Calculated properties

## ZrZn4 (Fm-3m)
r²SCAN results
remark: metallic, and in good metals electrons carry most of the heat
bulk modulus divided by modulus of rigidity: 1.72
P-wave velocity VP: 4.87 km s⁻¹
S-wave velocity VS: 2.79 km s⁻¹
average sound velocity: 3.10 km s⁻¹
Debye temperature: 369 K
glass limit of κ_lat: 0.93 W/m-K

## Ba2Mn2OSe2F2 (I4/mmm)
r²SCAN results
bulk modulus divided by modulus of rigidity: 1.94
P-wave velocity VP: 4.45 km s⁻¹
S-wave velocity VS: 2.46 km s⁻¹
average sound velocity: 2.74 km s⁻¹
Debye temperature: 301 K
glass limit of κ_lat: 0.71 W/m-K

## C5H5NO3SZn (P21/c)
r²SCAN+rVV10 results
bulk modulus divided by modulus of rigidity: 2.19
P-wave velocity VP: 3.52 km s⁻¹
S-wave velocity VS: 1.87 km s⁻¹
average sound velocity: 2.09 km s⁻¹
Debye temperature: 285 K
glass limit of κ_lat: 0.84 W/m-K

## BaPt2Sn (Pmmn)
r²SCAN results
remark: metallic, and in good metals electrons carry most of the heat
bulk modulus divided by modulus of rigidity: 2.94
P-wave velocity VP: 2.98 km s⁻¹
S-wave velocity VS: 1.44 km s⁻¹
average sound velocity: 1.62 km s⁻¹
Debye temperature: 163 K
glass limit of κ_lat: 0.37 W/m-K

## Sc5RuPd4 (P4/mmm)
r²SCAN results
remark: metallic, and in good metals electrons carry most of the heat
bulk modulus divided by modulus of rigidity: 2.57
P-wave velocity VP: 5.20 km s⁻¹
S-wave velocity VS: 2.63 km s⁻¹
average sound velocity: 2.95 km s⁻¹
Debye temperature: 338 K
glass limit of κ_lat: 0.86 W/m-K

## Nb2MnPd9 (P4/mmm)
r²SCAN results
remark: metallic, and in good metals electrons carry most of the heat
bulk modulus divided by modulus of rigidity: 2.23
P-wave velocity VP: 5.30 km s⁻¹
S-wave velocity VS: 2.80 km s⁻¹
average sound velocity: 3.13 km s⁻¹
Debye temperature: 377 K
glass limit of κ_lat: 0.99 W/m-K

## Li2(UO2)3(P2O7)2 (P-1)
r²SCAN results
bulk modulus divided by modulus of rigidity: 1.73
P-wave velocity VP: 4.25 km s⁻¹
S-wave velocity VS: 2.43 km s⁻¹
average sound velocity: 2.70 km s⁻¹
Debye temperature: 332 K
glass limit of κ_lat: 0.86 W/m-K

## Pd3Ga2Al8 (Cmmm)
r²SCAN results
remark: metallic, and in good metals electrons carry most of the heat
bulk modulus divided by modulus of rigidity: 2.56
P-wave velocity VP: 5.55 km s⁻¹
S-wave velocity VS: 2.81 km s⁻¹
average sound velocity: 3.15 km s⁻¹
Debye temperature: 367 K
glass limit of κ_lat: 0.95 W/m-K

## SrYAuSe3 (P21/m)
r²SCAN+rVV10 results
bulk modulus divided by modulus of rigidity: 2.32
P-wave velocity VP: 3.51 km s⁻¹
S-wave velocity VS: 1.84 km s⁻¹
average sound velocity: 2.05 km s⁻¹
Debye temperature: 208 K
glass limit of κ_lat: 0.46 W/m-K

## HfRhSn (P-62m)
r²SCAN results
remark: metallic, and in good metals electrons carry most of the heat
bulk modulus divided by modulus of rigidity: 2.71
P-wave velocity VP: 4.52 km s⁻¹
S-wave velocity VS: 2.25 km s⁻¹
average sound velocity: 2.52 km s⁻¹
Debye temperature: 283 K
glass limit of κ_lat: 0.71 W/m-K

## Fr2NaInBr6 (Fm-3m)
r²SCAN+rVV10 results
bulk modulus divided by modulus of rigidity: 1.73
P-wave velocity VP: 2.72 km s⁻¹
S-wave velocity VS: 1.55 km s⁻¹
average sound velocity: 1.73 km s⁻¹
Debye temperature: 158 K
glass limit of κ_lat: 0.31 W/m-K

## Ti4MnN2 (Cmcm)
r²SCAN results
remark: metallic, and in good metals electrons carry most of the heat
bulk modulus divided by modulus of rigidity: 1.33
P-wave velocity VP: 8.01 km s⁻¹
S-wave velocity VS: 4.91 km s⁻¹
average sound velocity: 5.42 km s⁻¹
Debye temperature: 705 K
glass limit of κ_lat: 1.9 W/m-K

## Mn(SeO3)2 (P21/c)
r²SCAN+U results
bulk modulus divided by modulus of rigidity: 1.43
P-wave velocity VP: 4.41 km s⁻¹
S-wave velocity VS: 2.66 km s⁻¹
average sound velocity: 2.94 km s⁻¹
Debye temperature: 363 K
glass limit of κ_lat: 0.93 W/m-K

## PdPtAgSn (F-43m)
r²SCAN results
remark: metallic, and in good metals electrons carry most of the heat
bulk modulus divided by modulus of rigidity: 7.60
P-wave velocity VP: 3.78 km s⁻¹
S-wave velocity VS: 1.27 km s⁻¹
average sound velocity: 1.44 km s⁻¹
Debye temperature: 167 K
glass limit of κ_lat: 0.54 W/m-K

## SrNiAs (P63/mmc)
r²SCAN results
remark: metallic, and in good metals electrons carry most of the heat
bulk modulus divided by modulus of rigidity: 1.89
P-wave velocity VP: 4.73 km s⁻¹
S-wave velocity VS: 2.64 km s⁻¹
average sound velocity: 2.94 km s⁻¹
Debye temperature: 314 K
glass limit of κ_lat: 0.72 W/m-K

## La6AuSn2 (P-62m)
r²SCAN results
remark: metallic, and in good metals electrons carry most of the heat
bulk modulus divided by modulus of rigidity: 2.73
P-wave velocity VP: 3.14 km s⁻¹
S-wave velocity VS: 1.56 km s⁻¹
average sound velocity: 1.75 km s⁻¹
Debye temperature: 162 K
glass limit of κ_lat: 0.34 W/m-K